With r²SCAN, we obtain for In₂AuNi (P3̄m1, #164) (remark: without LO-TO splitting) a highest phonon wavenumber at q = 0 (without LO–TO splitting) of 219 cm-1.
Calculations on ZrHfCS (P6̄m2, #187) with PBEsol (remark: without LO-TO splitting) yield a highest phonon wavenumber at q = 0 (without LO–TO splitting) of 603 cm-1.
Calculations on InPd₄Au (P3m1, #156) with PBEsol (remark: without LO-TO splitting) yield a highest phonon wavenumber at q = 0 (without LO–TO splitting) of 223 cm-1.
Calculations on GaAuTe₂ (I4̄2d, #122) (+1.2% uniaxial strain along [110]) with r²SCAN (remark: without LO-TO splitting) yield a highest phonon wavenumber at q = 0 (without LO–TO splitting) of 196 cm-1.